compound & theory & remark & z(In) − z(top atoms of clean surface) [angstrom] & Δr(In) relative to the lattice site [angstrom] & closest indium–nickel contact distance [angstrom] & closest indium–aluminum contact distance [angstrom] & Bader charge on In [e] & maximum host-atom displacement [angstrom] \\
\hline
In_Al in NiAl(100) (Al-terminated, top-plane site) & rev-vdW-DF2 & run without spin, though it may be magnetic & 0.77 & 0.77 & 2.97 & 2.97 & -0.02 & 0.05 \\